{"compound": "monoclinic hafnia", "system": "osmium substitutional on hafnium, charge -1, spin 1/2, about C1 symmetry, nucleus: Os with 6 O at 2.01 to 2.21 Å, part of the defect and with the most spin", "method": "r2SCAN on HSE06 geometries", "remark": "transition-metal guests' couplings missed their lab check; the orbital term is left out, and may be large; the isotropic part lacks core polarization; in a test radical the isotropic part was over 25% off the all-electron value", "b(¹⁸⁹Os) (with A∥ = a + 2b) [MHz]": 51.3}
{"compound": "hafnium silicate", "space_group": "I4_1/amd, tetragonal", "system": "boron substitutional on silicon next to a titanium substitutional on hafnium, charge -1, C2v symmetry, local vibrational mode: the 3rd highest of 4, in a phonon gap", "method": "DFT-r2SCAN", "remark": "its lab check passed, but had no case like this", "harmonic vibrational frequency shift on substituting ¹⁰B for the defect's ¹¹B [cm-1]": 24.3}
{"compound": "a 6-layer stack of WS2 in AbA CaC BcB CaC AbA BcB stacking", "system": "sites lettered from the bottom, anions in capitals", "method": "r2SCAN+rVV10", "remark": "not checked against measurements", "projected weight of the lowest-energy conduction band state on layer 5 from the bottom [%]": 8, "projected weight of the lowest-energy conduction band state on layer 6 from the bottom [%]": 2}
{"compound": "the reaction Mo(CH2CHCHCH2)3* → Mo(CH2CHCHCH2)2(CH2CHCCH2)* + H* on Mo(110) precovered with 9.1 CO per nm²", "system": "1.75 nm² cell", "method": "harmonic transition-state theory on optB88-vdW//rev-vdW-DF2", "remark": "the same calculation in rev-vdW-DF2 missed its lab check on clean surfaces' barriers; any barrier to entering the layer is left out; may be too fast, as any rise to the separated fragments isn't counted", "log₁₀ of the reaction probability per gas-surface collision at 300 °C, without blocking by the layer": -5.1}
{"compound": "amorphous In-Ga-Zn oxide (In:Ga:Zn = 2:1:3)", "system": "O atom (of a hydroxyl; neighbours Ga at 1.98 Å (which has 4 O), Zn at 2.25 Å (5 O), In at 2.29 Å (6 O); H at 0.975 Å; 0.97 Å from the defect) at interstitial H (charge +1; as a hydroxyl; nearest metals Ga at 2.4 Å, Zn at 2.6 Å, Zn at 2.7 Å, In at 2.7 Å and Ga at 3.0 Å), 1 eV broadening, energy scale calibrated to ZnO's measured peak", "method": "LAK with a full core hole on r2SCAN geometries", "remark": "not checked against measurements; a learned potential made the glass", "cross section at the 1st of 2 maxima in the O K-edge NEXAFS spectrum [Mb]": 1.52, "cross section at the 2nd of 2 maxima in the O K-edge NEXAFS [Mb]": 1.04}
{"compound": "β phase of the c(4×4) reconstruction of clean AlAs(001)", "system": "reaction HCl(g) → Cl* + H* (dissociative adsorption) at the two atoms of one dimer (bare As and bare As), middle dimer of its block, 1.28 nm² cell", "method": "r2SCAN+rVV10", "TS bond length of the new Cl-As bond [Å]": 2.96, "TS bond length of the new H-As bond [Å]": 1.56, "TS bond length of the scissile Cl-H bond [Å]": 2.01, "TS imaginary frequency (lower bound) [cm-1]": 555}
{"compound": "CuCl2(001)", "system": "reaction Cu(PF3)* + 2 Cl* → Cu vacancy + CuCl2(PF3)(g) at a top Cu atom (originally bonded to 4 Cl), 1.67 nm² cell", "method": "r2SCAN+rVV10", "remark": "not checked against measurements; a lower magnetic state may exist; a state may be metastable", "energy required for desorption of the etch product [eV]": 2.36}
{"compound": "monoclinic zirconium dioxide", "space_group": "P2_1/c, monoclinic", "system": "selenium substitutional on oxygen, charge -1, spin 1/2, on the O site with 3 Zr at a mean 2.09 Å, about C1 symmetry, nucleus: Zr with 7 O at 2.06 to 2.29 Å, 3.13 Å from the atom with the most spin", "method": "PBEsol on HSE06 geometries", "spin density integrated over the atom's Voronoi cell [electrons]": 0.155}
{"compound": "β-silicon nitride", "system": "rhodium interstitial, charge +2, spin 1/2, about Ci symmetry, nucleus: Si with 4 N at 1.70 to 1.78 Å, 2.81 Å from the atom with the most spin, mean of 2 alike", "method": "r2SCAN on HSE06 geometries", "spin density integrated over the atom's Voronoi cell [electrons]": 0.000}
{"compound": "step (CH3)3CNH2* → CH3C(CH2)(CH3)NH2* + H* on hfac-precovered Rh(111) (1.3 hfac/nm²)", "system": "1.57 nm² cell, hfac: hexafluoroacetylacetonate", "method": "RPBE//rev-vdW-DF2", "remark": "the clean surface's cell may differ in width", "ΔE_a,app (covered − clean), with gas-phase reference states [eV]": -0.18}
{"compound": "am-Al2O3 with a surface F concentration of 7.2 at./nm²", "system": "surface F atom (bonded to 2 Al; level with the adsorbate-free surface's top heavy atom) beside reacted SiHCl3 (split into Cl2HSi (on O) and Cl (on Al)), adsorbate coverage of 0.90 per nm²", "method": "r2SCAN+rVV10", "remark": "one small patch, and a learned potential made the glass; the surface is metastable, as it has a lower form; other products may be lower", "length of the shortest fluorine–aluminum bond [Å]": 1.80, "distance from F to its farthest bonded Al neighbor [Å]": 1.81}
{"compound": "interstitial O near the a-HfO2/a-InGa3Zn2O8 interface", "system": "z = 3.4 Å into a-HfO2 (z = 0 at interface 2), bonding neighbors: q = +2, 2 Hf + 1 O, and q = -2, 3 Hf", "method": "DFT-HSE06", "remark": "one site in one model; the defect moves or rebonds away from this site; its depth differs with its charge; this method missed its lab check", "disproportionation energy U_eff for 2 D^q → D^(q+1) + D^(q−1), q = -1 [eV]": -0.52}
{"compound": "gaseous MoO2Br2", "system": "name: dibromodioxomolybdenum", "method": "binary-encounter-Bethe (BEB) theory on G0W0 levels//ωB97X-D3(BJ)", "remark": "not checked against measurements", "peak value of the total electron ionisation cross-section Q_ion [Å²]": 14.9, "electron impact energy at maximum σ_ion [eV]": 75}
{"compound": "normal-density amorphous SiO2 generated by bond switching", "system": "one Xe atom, at one cell's bottleneck, in a ring of 7 Si and 7 O atoms, centred 2.19 Å from the nearest atom of the undisturbed glass, closest contact Xe to O 2.77 Å", "method": "r2SCAN on r2SCAN+rVV10 geometries", "remark": "not checked against measurements; the glass is a bond-switching model", "bottleneck energy of the easiest permeation path through the glass, relative to the permeant in vacuum [eV]": 3.61, "overall diffusion barrier along the optimal minimum-energy path (MEP) through the glass, referenced to the lowest-energy site [eV]": 3.61}
{"compound": "Ga-Zn-O in the amorphous phase (Ga:Zn at. ratio 1:1)", "system": "O atom (bonded to 3 Zn; to 4 Zn without the defect; 3.74 Å from the defect) at an O vacancy holding one H (charge +1; as H on metal; the missing O was bonded to 2 Ga and 2 Zn; nearest metals Ga at 1.8 Å, Ga at 2.1 Å, Zn at 2.4 Å, Zn at 2.4 Å and Zn at 3.5 Å)", "method": "DFT-r2SCAN", "remark": "such values missed their lab check; a learned potential made the glass; the sign means little, as η is near 1", "NQCC C_Q for ¹⁷O [MHz]": 4.40, "quadrupolar asymmetry parameter η_Q": 0.90}
{"compound": "antipolar o-Hf0.75Zr0.25O2 (Pbca) with 12.5% Gd cation substitution compensated by 3.12% vacancies on the O sublattice", "system": "cell and ions relaxed to zero stress, single Hf21Zr7Gd4O62 SQS cell", "method": "DFT-PBEsol", "remark": "not checked against measurements", "energy above the polar orthorhombic phase (Pca2_1) [meV per formula unit]": -0.5}
{"compound": "a free-standing (100) film of 6 cation layers cut from polar orthorhombic (Pca21) Hf0.5Zr0.5O2", "system": "polar axis c, Hf and Zr in alternate planes, 1×2 cell, bare, doped with 1 La for Hf and 1 F for O per 51 Å² cell, dopants in the middle layers", "method": "one-shot HSE06 on r2SCAN+rVV10 orbitals and geometries", "remark": "not checked against measurements", "lanthanum dissolution energy (hexagonal La2O3 + HF in, monoclinic HfO2 + H2O out) [eV per La]": -0.211}
{"compound": "4H-SiC", "space_group": "P63mc", "system": "Cl on C's site next to Sc on Si's site, 4H polytype, charge +1, spin 1/2, on the quasi-cubic site of C and the quasi-cubic site of Si, about Cs symmetry, nucleus: Si with 4 C at 1.88 to 1.90 Å, 3.31 Å from the atom with the most spin", "method": "DFT-HSE06", "spin density integrated over the atom's Voronoi cell [electrons]": 0.019, "spin-up minus spin-down s occupation in the atom's PAW sphere [electrons]": 0.009, "atomic p spin population ρ_p (PAW sphere) [electrons]": 0.007}
{"compound": "substitutionally Cd-doped Σ9 (221)[1-10] symmetric tilt boundary in fcc Al", "system": "Cd boundary coverage Γ = 1/(0.48 nm²), extension normal to the boundary at 0 K with the in-plane lattice clamped, bicrystal with 80 sites, least width 5.6 Å and 14 Å between adjacent boundaries", "method": "DFT-PBEsol", "remark": "not checked against measurements; usually a few % past an instability", "theoretical tensile strength from the maximum of the normal stress–strain curve [GPa]": 9.1}
{"compound": "cobalt", "space_group": "P6_3/mmc, hexagonal", "system": "constant hydrostatic P = −2 GPa, (0001)[1-100] shear, other σ_ij relaxed, stress and strain referenced to the state under P alone", "method": "DFT-PBEsol", "separation of the neighboring cobalt atoms pulled apart most when sheared to 0% strain [Å]": 2.447, "separation of the neighboring cobalt atoms pulled apart most when sheared to 1.4% strain [Å]": 2.463, "separation of the neighboring cobalt atoms pulled apart most when sheared to 3.5% strain [Å]": 2.493, "separation of the neighboring cobalt atoms pulled apart most when sheared to 7% strain [Å]": 2.560, "separation of the neighboring cobalt atoms pulled apart most when sheared to 8.8% strain [Å]": 2.609, "separation of the neighboring cobalt atoms pulled apart most when sheared to 9.3% strain [Å]": 2.627}
{"compound": "amorphous HfO2 on monolayer WSe2", "system": "Hf atom (bonded to 6 O at 1.97 to 2.48 Å; 4.8 Å from the defect's centre; 3.5 Å into the amorphous HfO2 from the interface) at an O vacancy with added H (charge +3; 0.9 Å into the amorphous HfO2 from the interface) in a stack", "method": "PBEsol ΔSCF on HSE06+D3(BJ) geometries", "remark": "atoms' shifts narrowly missed their lab check; one small model of the interface; includes a wider rearrangement of the stack; an unsure alignment; atoms move off their sites; the passivant doesn't stay bonded at the defect; a final state kept from drawing electrons into an empty level; the frozen core made Hf's shifts 21% too large in test molecules", "Hf 4f core-level shift relative to the same atom in the defect-free structure [eV]": 0.70, "Hf 4f core-level shift in the initial-state approximation, with respect to the same atom in the absence of the defect [eV]": 0.75, "screening part of the defect-induced Hf 4f core-level shift (same atom, with vs. without the defect) [eV]": -0.05}
{"compound": "ordered Hf0.5Zr0.5O2", "space_group": "Cmmm, orthorhombic", "system": "rhenium substitutional on hafnium", "method": "DFT-r2SCAN", "rhenium Bader net charge at a total defect charge of +3 [e]": 3.15, "rhenium Bader net charge at a total defect charge of +2 [e]": 2.89, "rhenium Bader net charge at a total defect charge of +1 [e]": 2.62, "rhenium Bader net charge at a total defect charge of 0 [e]": 2.31, "rhenium Bader net charge at a total defect charge of -1 [e]": 1.88, "rhenium Bader net charge at a total defect charge of -2 [e]": 1.62}
{"compound": "In-Zn-O in the amorphous phase (In:Zn at. ratio 5:1)", "system": "O atom (bonded to 3 In; 3.18 Å from the defect) at interstitial H (charge +1; as a hydroxyl; nearest metals In at 2.5 Å, In at 2.6 Å, In at 2.7 Å, In at 2.8 Å and In at 3.2 Å)", "method": "DFT-r2SCAN", "remark": "not checked against measurements; a learned potential made the glass; without the cell's charged background, about 0.2 eV higher per unit of positive charge; with the core hole its sign may differ", "O 1s binding energy shift without final-state effects, relative to the O average in the defect-free film [eV]": 0.32, "initial-state ΔBE(O 1s) vs. the same atom without the defect [eV]": 0.08}
{"compound": "amorphous InGaZnO4 with 6.9 OH/nm²", "system": "band of the Ga-O stretch of OH bonded to Ga (one mode per cell) at the reacting site before the step O-H* + O-SiH3* → (O)2SiH2* + H2 (earlier: SiH3(NiPr2) binds at O-H and loses NiPr2 as HNiPr2), cell area 1.2 nm²", "method": "DFT-PBEsol", "remark": "one small patch, and a learned potential made the glass", "mean bond distance of the stretching bonds [Å]": 1.827}
{"compound": "diamond cubic silicon", "space_group": "Fd-3m, cubic", "system": "substitutional beryllium, charge -1, spin 1/2, about Cs symmetry, nucleus: Be with 4 Si at 2.20 to 2.33 Å, part of the defect, 2.33 Å from the atom with the most spin", "method": "DD-PBE0 on HSE06 geometries", "remark": "probably depends on the cell's size", "isotropic hyperfine coupling constant for ⁹Be [MHz]": -1.62, "⁹Be anisotropic hyperfine parameter b (A∥ = a + 2b) [MHz]": -1.36, "e²qQ/h (⁹Be) [MHz]": 0.59, "spin density integrated over the atom's Voronoi cell [electrons]": 0.093}
{"compound": "gaseous GeMe2Br", "system": "name: bromodimethylgermanium", "method": "G0W0@ωB97X-D3(BJ)//ωB97X-D3(BJ)", "remark": "not checked against measurements", "ionisation energy of occupied level 7, counted from the highest, degenerate levels grouped [eV]": 11.7, "ionisation energy of occupied level 8, counted from the highest, degenerate levels grouped [eV]": 11.7, "ionisation energy of occupied level 9, counted from the highest, degenerate levels grouped [eV]": 14.5, "ionisation energy of occupied level 10, counted from the highest, degenerate levels grouped [eV]": 14.8, "ionisation energy of occupied level 11, counted from the highest, degenerate levels grouped [eV]": 16.0, "ionisation energy of occupied level 12, counted from the highest, degenerate levels grouped [eV]": 16.6}
{"compound": "interstitial hydrogen in amorphous indium gallium magnesium oxide (In:Ga:Mg = 1:1:1)", "system": "154-atom cell, configuration 3", "method": "HSE06 + transition-state theory with r2SCAN prefactors", "remark": "a learned potential made the glass; the activation energy is too high, to judge by measurements on In-Ga-Zn oxides", "activation energy of the defect diffusion coefficient, charge +1, 100–400 °C [eV]": 1.49, "base-10 logarithm of the diffusivity prefactor D_0 in cm²/s in the +1 charge state, 100–400 °C": -1.0}
{"compound": "MoSi2", "space_group": "I4/mmm", "system": "S migration by the interstitial mechanism, at the highest saddle for diffusion in three dimensions, S next to 4 Si and 4 Mo", "method": "DFT-r2SCAN", "remark": "rough, from a coarse k-mesh", "relaxation volume [Å³]": 19.5}
{"compound": "individual sulfur adatom on the surface of monolayer 1T-ZrS2", "method": "rev-vdW-DF2", "remark": "not checked against measurements", "energy change on adsorbing an isolated atom on the surface (negative if bound) [eV]": -2.481}
{"compound": "rock-salt ZrN", "space_group": "Fm-3m", "system": "F migration by the vacancy mechanism, path: the lowest for long-range travel, on N's site, paired with a vacancy of N", "method": "DFT-PBEsol", "remark": "not checked against measurements", "diffusion energy barrier [eV]": 2.59, "ΔV_m (> 0 if the migration barrier rises under compression) [Å³]": 6.3, "rate of change of the diffusion barrier with equibiaxial tensile strain in the (001) plane, lowest value over orientations [meV/%]": -227, "dE_m/dε for in-plane biaxial strain, (001) plane (ε > 0 in tension, max. over orientations) [meV/%]": -114, "min. dE_m/dε over orientations (uniaxial stress ∥ [100], tensile ε > 0) [meV/%]": -120, "max. dE_m/dε over orientations (uniaxial stress ∥ [100], tensile ε > 0) [meV/%]": -25}
{"compound": "In-Ga-O in the amorphous phase (In:Ga at. ratio 1:2)", "system": "Ga atom (with a share of the trapped electrons; neighbours O at 1.83, 1.90 and 1.96 Å; nearest metal Ga at 2.41 Å; 2.01 Å from the defect) at an O vacancy (charge 0; the missing O was bonded to 3 Ga; nearest metals Ga at 1.6 Å, Ga at 2.0 Å, Ga at 2.1 Å, In at 3.3 Å and Ga at 3.4 Å)", "method": "DFT-r2SCAN", "remark": "such values missed their lab check; a learned potential made the glass; includes a lasting rearrangement of the glass", "⁷¹Ga NMR quadrupolar coupling parameter C_Q [MHz]": -30.2, "quadrupolar asymmetry parameter η_Q": 0.29}
{"compound": "SiH3 on Ir(111) precovered with C5HF6O2 (hfac) at 1.9 per nm²", "system": "1.61 nm² cell, hfac: hexafluoroacetylacetonate", "method": "rev-vdW-DF2", "remark": "a bond is so stretched that an adsorbate may be little more than its pieces; an adsorbed state may be short-lived", "shortest interfacial Si–Ir bond, adsorbate Si to surface Ir [Å]": 2.34, "shortest interfacial H–Ir bond, adsorbate H to surface Ir [Å]": 1.62, "d_Si–H of the adsorbed species [Å]": 1.50}